Crystal & Symmetry & Case & Functional & Result \\
\hline
Pb$_{3}$Cr$_{2}$O$_{6}$ & R$\bar{3}$c & - & r²SCAN & largest local spin magnetic moment μ$_{spin}$ 2.830 Bohr magnetons \\
HgZnTe$_{2}$ & P3m1 & +1.5% uniaxial strain along [0001] & PBEsol & min. optical phonon freq. at Γ (imag. as negative) 24.03 cm-1 \\
Hf3Al3C5 & P63/mmc & -1% biaxial strain in the (0001) plane & r²SCAN & D(E) averaged from about 0.4 eV below to about 0.4 eV above E$_{F}$ 0.074 states/eV per atom \\
cubic BaF$_{2}$ & - & - & revPBE & conduction-band effective mass 0.50 m₀ \\